Calculated properties

Within MACE-MPA-0 (machine-learned potential), orthorhombic TiRu₂Al₅ [#47] is found to have a shear modulus (Hill average) of 48.00 GPa, a Young's modulus (Hill average) of 130.7 GPa, a Poisson's ratio (Hill average) of 0.361, a longitudinal speed of sound in a polycrystal of 6.338 km/s, a transverse speed of sound in a polycrystal of 2.957 km/s and an elastic Debye temperature of 406.0 K.
Co2Rh3Al3 [P4/mmm] was studied in PET-OMat-S (machine-learned potential), where its shear modulus (Hill average) equals 97.00 GPa, its Young's modulus (Hill average) equals 246.9 GPa, its Poisson's ratio (Hill average) equals 0.273, its longitudinal speed of sound in a polycrystal equals 6.194 km/s, its transverse speed of sound in a polycrystal equals 3.462 km/s and its elastic Debye temperature equals 487.7 K.
Within SevenNet-0 (machine-learned potential), rhombohedral BaZrN₂ [#166] is found to have a shear modulus (Hill average) of 72.67 GPa, a Young's modulus (Hill average) of 184.7 GPa, an elastic constant C11 of 239.7 GPa, an elastic constant C12 of 92.67 GPa, an elastic constant C13 of 68.50 GPa and an elastic constant C33 of 268.1 GPa.
Within PET-OMat-S+D3(BJ) (machine-learned potential), orthorhombic ordered Hg₀.₇₅Zn₀.₂₅S₀.₅Se₀.₅ [#35] is found to have a shear modulus (Hill average) of 16.43 GPa, a Young's modulus (Hill average) of 44.75 GPa, a Poisson's ratio (Hill average) of 0.362, a longitudinal speed of sound in a polycrystal of 3.263 km/s, a transverse speed of sound in a polycrystal of 1.517 km/s and an elastic Debye temperature of 172.0 K.
tetragonal ordered YAs₀.₁₂₅P₀.₃₇₅Sb₀.₅ [#139] was studied in PET-OMat-S (machine-learned potential), where its shear modulus (Hill average) equals 41.01 GPa, its Young's modulus (Hill average) equals 102.5 GPa, its elastic constant C11 equals 120.2 GPa, its elastic constant C12 equals 61.52 GPa, its elastic constant C13 equals 21.67 GPa and its elastic constant C33 equals 162.2 GPa.
hexagonal KVSe₂ [#194] (constrained to the KNbSe₂ lattice) was studied in LDA, where its shear modulus (Hill average) equals 35.88 GPa, its Young's modulus (Hill average) equals 86.16 GPa, its elastic constant C11 equals 95.91 GPa, its elastic constant C12 equals 29.20 GPa and its elastic constant C13 equals 16.99 GPa.
ScTi2B6 [P6/mmm] (on the lattice of ScV2B6) was studied in SevenNet-l3i5 (machine-learned potential), where its shear modulus (Hill average) equals 201.2 GPa, its Young's modulus (Hill average) equals 485.9 GPa, its elastic constant C11 equals 589.8 GPa, its elastic constant C12 equals 137.0 GPa, its elastic constant C13 equals 171.6 GPa and its elastic constant C33 equals 387.0 GPa.
Within r2SCAN, rhombohedral Sr₂AuP [#160] is found to have a shear modulus (Hill average) of 16.82 GPa, a Young's modulus (Hill average) of 43.10 GPa, an elastic constant C11 of 60.25 GPa, an elastic constant C12 of 23.79 GPa and an elastic constant C13 of 19.18 GPa.
orthorhombic TaVMn [#74] was studied in SevenNet-l3i5 (machine-learned potential), where its shear modulus (Hill average) equals 44.77 GPa, its Young's modulus (Hill average) equals 125.4 GPa, its Poisson's ratio (Hill average) equals 0.401, its longitudinal speed of sound in a polycrystal equals 4.924 km/s, its transverse speed of sound in a polycrystal equals 2.006 km/s and its elastic Debye temperature equals 278.8 K.
Within PET-MAD-S 1.6 (machine-learned potential), HfTiIn4Al6 [I-42m] is found to have a shear modulus (Hill average) of 47.10 GPa, a Young's modulus (Hill average) of 117.9 GPa, an elastic constant C11 of 145.4 GPa, an elastic constant C12 of 29.28 GPa, an elastic constant C13 of 48.94 GPa and an elastic constant C33 of 174.6 GPa.
Within EAM (force field), tetragonal MoAg₄ [#139] is found to have a shear modulus (Hill average) of 31.97 GPa, a Young's modulus (Hill average) of 87.37 GPa, an elastic constant C11 of 180.3 GPa, an elastic constant C12 of 65.64 GPa, an elastic constant C13 of 93.30 GPa and an elastic constant C33 of 123.6 GPa.
tetragonal Ta₅W₄ [#139] was studied in PET-OMat-S (machine-learned potential), where its shear modulus (Hill average) equals 68.32 GPa, its Young's modulus (Hill average) equals 186.2 GPa, its elastic constant C11 equals 319.0 GPa, its elastic constant C12 equals 178.3 GPa, its elastic constant C13 equals 177.0 GPa and its elastic constant C33 equals 334.2 GPa.
Within MACE-MPA-0 (machine-learned potential), tetragonal MgLa₂CoCu [#123] is found to have a shear modulus (Hill average) of 14.06 GPa, a Young's modulus (Hill average) of 37.60 GPa, an elastic constant C11 of 60.41 GPa, an elastic constant C12 of 32.95 GPa, an elastic constant C13 of 19.27 GPa and an elastic constant C33 of 83.00 GPa.
Within PET-OMat-S (machine-learned potential), Ca2MgPd4Ga3 [P-4m2] is found to have a shear modulus (Hill average) of 16.67 GPa, a Young's modulus (Hill average) of 46.45 GPa, an elastic constant C11 of 78.08 GPa, an elastic constant C12 of 61.06 GPa, an elastic constant C13 of 75.72 GPa and an elastic constant C33 of 108.7 GPa.
Within PET-OMat-S (machine-learned potential), NbPt8 [I4/mmm] is found to have a shear modulus (Hill average) of 78.61 GPa, a Young's modulus (Hill average) of 213.2 GPa, an elastic constant C11 of 366.9 GPa, an elastic constant C12 of 160.0 GPa, an elastic constant C13 of 212.7 GPa and an elastic constant C33 of 318.2 GPa.
Nb5CrC3N3 [P3m1] was studied in PET-OMat-S (machine-learned potential), where its shear modulus (Hill average) equals 164.9 GPa, its Young's modulus (Hill average) equals 416.5 GPa, its elastic constant C11 equals 495.4 GPa, its elastic constant C12 equals 168.5 GPa, its elastic constant C13 equals 164.0 GPa and its elastic constant C33 equals 671.9 GPa.